Calculated properties

Rh3Ir5 (I-4m2), on the lattice of Rh3Pt5 by r²SCAN → ⟨d_NN⟩ 2.736 Å, mean distance between the iridium site and the 12 closest atoms 2.752 Å